Computed values

Within HSE06 on r2SCAN geometries, the 24 Ga atoms in amorphous InGaZnO4 cooled from the melt at 3 K/ps (defect-free, quenched sample 1) (remark: such values missed their lab check; a learned potential made the glass) is found to have a mean size of the quadrupole coupling C_Q of ⁷¹Ga (over all) of 17.0 MHz, a mean size of the quadrupole coupling C_Q of ⁷¹Ga (over the 15 bonded to 4 O) of 19.5 MHz and a mean size of the quadrupole coupling C_Q of ⁷¹Ga (over the 9 bonded to 5 O) of 12.9 MHz.